Simulation summary

Within r²SCAN, TaW2Co2NiB3 (Amm2) is found to have an energy of formation of -0.38 eV per atom.